With ωB97X-D3(BJ), we obtain for an intermediate of the gas-phase ligand exchange TaCl5 + Ga(CH3)3 → Ta(CH3)Cl4 + Ga(CH3)2Cl (singlet, with both the old and the new bonds) a distance between the Ta and Cl atoms whose bond is broken in the reaction of 2.50 Å, a MBO(Ta–Cl) for the bond broken during the reaction of 0.65, a distance between the Ga and C atoms whose bond is broken in the reaction of 2.19 Å, a MBO(Ga–C) for the bond broken during the reaction of 0.43, a separation of the tantalum and carbon atoms between which the reaction forms a bond of 2.36 Å and a Mayer bond order of the new Ta–C bond made by the reaction of 0.70.